Task: estimate the DFT-r2SCAN result for a substitutional silver impurity at the aluminum site in Al7BN8 [Cm] (ordered alloy, Wyckoff position 4b, coordinated by 4 N at an average distance of 1.90 Å).
Answer: Bader charge of the Ag atom (defect charge +3) 0.69 e, Bader charge of the Ag atom (defect charge +2) 0.53 e and Bader charge of the Ag atom (defect charge -2) 0.28 e

Q: What does DFT-r2SCAN give for a substitutional silver impurity at the magnesium site in normal spinel Al2MgO4?
A: The Bader charge of the Ag atom (defect charge +2) is 1.21 e, the Bader charge of the Ag atom (defect charge 0) is 0.95 e and the Bader charge of the Ag atom (defect charge -1) is 0.58 e.

Q: What does DFT-r2SCAN give for Ag on Y's site in YAl3N4 [Cm] (an ordered alloy)?
A: The Bader charge of the Ag atom (defect charge +2) is 0.26 e, the Bader charge of the Ag atom (defect charge 0) is 0.60 e, the Bader charge of the Ag atom (defect charge -1) is 0.47 e and the Bader charge of the Ag atom (defect charge -2) is 0.29 e.

Q: What does DFT-r2SCAN give for an interstitial silver atom in alpha-AlF3 (remark: the guest may have taken a host atom's site)?
A: The Bader charge of the Ag atom (defect charge -1) is -0.53 e.